bare (010) surface of NiSi (space group Pnma, b < a and b < c), surface Si atom (bonded to 4 Ni and Si, and to N of the adsorbate; 0.1 Å above the adsorbate-free surface's top heavy atom; one of 2 alike) beside intact adsorbed Hf(NEtMe)4, coverage 0.44 × 10¹⁴ cm⁻² by r2SCAN on r2SCAN+rVV10 geometries (remark: the thin slab distorts; the surface is metastable, as it has a lower form) -> ground-state Bader charge of Si 0.76 e, final-state Bader charge of Si, including the core-hole charge 0.02 e, range of initial-state Si 2p3/2 core-level shifts among like atoms (max − min) 0.07 eV
a-Si2N2O whose surface holds 1.7 NH2, 3.4 OH and 3.4 NH per nm², surface Si atom (bonded to O and 3 N, and to O of the adsorbate; 1.9 Å below the adsorbate-free surface's top heavy atom) beside intact adsorbed hexafluoroacetylacetone (enol), coverage 0.85 × 10¹⁴ cm⁻² by r2SCAN on r2SCAN+rVV10 geometries (remark: one small patch, and a learned potential made the glass; the surface is metastable, as it has a lower form; at best metastable, as a reacted form is lower) -> ground-state Bader charge of Si 3.13 e, final-state Bader charge of Si, including the core-hole charge 3.02 e
bare Si(100) slab with p(2×2) dimer buckling, surface Si atom (bonded to H and 3 Si; 0.2 Å below the adsorbate-free surface's top heavy atom) beside reacted SiH2(NHtBu)2 (split into C8H21N2Si (on Si) and H (on Si)), coverage 0.42 × 10¹⁴ cm⁻² by r2SCAN on r2SCAN+rVV10 geometries (remark: other products may be lower) -> ground-state Bader charge of Si 0.62 e, final-state Bader charge of Si, including the core-hole charge -0.62 e
amorphous Si3N4 slab with 4.3 F/nm² and 4.3 NH/nm² on its surface, surface Si atom (bonded to 3 N, and to C of the adsorbate; 2.2 Å below the adsorbate-free surface's top heavy atom) beside reacted CO (inserted into a surface Si-N bond), coverage 0.86 × 10¹⁴ cm⁻² by r2SCAN on r2SCAN+rVV10 geometries (remark: one small patch, and a learned potential made the glass; the surface is metastable, as it has a lower form; other products may be lower) -> ground-state Bader charge of Si 3.00 e, final-state Bader charge of Si, including the core-hole charge 2.67 e
clean Si0.5Ge0.5(100)-p(2×2) with buckled dimers, surface Si atom (bonded to 3 Ge, and to Cl of the adsorbate; 0.5 Å below the adsorbate-free surface's top heavy atom) beside reacted SiCl4 (split into Cl3Si (on Ge) and Cl (on Si)), coverage 0.82 × 10¹⁴ cm⁻² by r2SCAN on r2SCAN+rVV10 geometries (remark: one random arrangement of the alloy; other products may be lower) -> ground-state Bader charge of Si 0.94 e, final-state Bader charge of Si, including the core-hole charge 0.12 e
Ru(0001), with a full layer of H in fcc hollows, Si atom (bonded to H and N, and to 3 Ru of the surface) of intact adsorbed SiH3(NEt2), coverage 0.99 per nm² by r2SCAN on r2SCAN+rVV10 geometries -> ground-state Bader charge of Si 2.31 e, final-state Bader charge of Si, including the core-hole charge 1.33 e, number of electrons gained by the adsorbate on core-hole formation from Bader analysis, which overestimates the charge transfer 1.55
α-cristobalite SiO2(101) with 2.4 OSiMe3 and 2.4 OH per nm², surface Si atom (bonded to O and 2 C, and to Si of the adsorbate; 1.4 Å below the adsorbate-free surface's top heavy atom) beside reacted SiH2 (turned into CH5Si (with CH3 from the slab, on Si)), coverage 0.61 per nm² by r2SCAN on r2SCAN+rVV10 geometries (remark: one of several forms of this termination; other products may be lower) -> ground-state Bader charge of Si 2.18 e, final-state Bader charge of Si, including the core-hole charge 1.34 e
bare MgO(100), Si atom (in Cl3Si; bonded to 3 Cl, and to Mg of the surface) of the adsorbed product of the step Si2Cl6 → SiCl3* + SiCl3* (SiCl3 = trichlorosilyl), coverage 0.71 per nm² by r2SCAN on r2SCAN+rVV10 geometries (remark: the product may have lower forms) -> ground-state Bader charge of Si 1.48 e, final-state Bader charge of Si, including the core-hole charge 1.22 e, number of electrons gained by the adsorbate on core-hole formation from Bader analysis, which overestimates the charge transfer 0.17
bare C54-TiSi2(001), surface Si atom (bonded to 2 Si and 3 Ti, and to C of the adsorbate; 0.1 Å below the adsorbate-free surface's top heavy atom; one of 2 alike) beside intact adsorbed CF2, coverage 0.64 per nm² by r2SCAN on r2SCAN+rVV10 geometries (remark: the thin slab distorts; the surface is metastable, as it has a lower form; at best metastable, as a reacted form is lower) -> ground-state Bader charge of Si 0.10 e, final-state Bader charge of Si, including the core-hole charge -0.61 e
bare diamond(100), with symmetric dimers (2×1), Si atom (in SiH3; bonded to 3 H, and to C of the surface) of reacted SiH4 (split into SiH3 (on C) and H (on C)), coverage 0.99 per nm² by r2SCAN on r2SCAN+rVV10 geometries (remark: other products may be lower) -> ground-state Bader charge of Si 2.61 e, final-state Bader charge of Si, including the core-hole charge 1.66 e, number of electrons gained by the adsorbate on core-hole formation from Bader analysis, which overestimates the charge transfer 0.70
4H-SiC (P63mc), Al on Si's site next to interstitial C, 4H polytype, charge -1, on the Si site with 4 C at 1.88 to 1.89 Å and the C site with 4 Si at 1.88 to 1.90 Å by DFT (r2SCAN) -> Bader charge of one Si atom 3.7 Å from the defect center 2.74 e, Bader charge of one C atom 3.7 Å from the defect center -2.74 e, Bader charge of one C atom 3.9 Å from the defect center -2.72 e, Bader charge of one Si atom 3.9 Å from the defect center 2.74 e
fluorinated hexagonal (wurtzite) ZnO(10-10) with a surface F density of 11.9 nm⁻², Si atom (in C3H9Si; bonded to 3 C, and to F of the surface) of reacted SiMe3Cl (split into C3H9Si (on F) and Cl (on Zn)), coverage 0.75 × 10¹⁴ cm⁻² by r2SCAN on r2SCAN+rVV10 geometries (remark: the surface is metastable, as it has a lower form; other products may be lower) -> ground-state Bader charge of Si 2.90 e, final-state Bader charge of Si, including the core-hole charge 2.08 e, number of electrons gained by the adsorbate on core-hole formation from Bader analysis, which overestimates the charge transfer 0.18
indium(III) phosphide (InP), P_In-Si_In pair, charge +1, atom: Si with 4 P at 2.20 to 2.31 Å, part of the defect by DFT (r2SCAN) -> ground-state Bader charge of Si 1.88 e
bare (111) face of Cu2O, Si atom (in Cl3Si; bonded to 3 Cl, and to O of the surface) of reacted SiCl4 (split into Cl3Si (on Cu and O) and Cl (on Cu)), coverage 0.81 × 10¹⁴ cm⁻² by r2SCAN on r2SCAN+rVV10 geometries (remark: another termination may be more stable; the surface is metastable, as it has a lower form; includes a rearrangement of the slab; other products may be lower; less sure, as electrons probably drifted into a level that the hole pulls down) -> final-state Bader charge of Si, including the core-hole charge 2.51 e, number of electrons gained by the adsorbate on core-hole formation from Bader analysis, which overestimates the charge transfer 0.47